First-principles data

Calculations on the (10-10) facet of scandium nickel gallium germanide (Sc3NiGa3Ge2) (P-62m, hexagonal) (22.9 Å film) with HSE06 yield an E_vac − EF of 3.52 eV. With PBEsol, we obtain for the Ti(W) defect in chromium tungsten nitride (CrWN2) (Cm, monoclinic) (1 in 8) a lattice parameter along the a axis of 4.899 Å, a lattice constant b of 2.877 Å, a cell length c of 5.474 Å, an average distance from the impurity site to the 6 nearest atoms of 2.131 Å and a relative change in mean atomic volume of -0.796 %.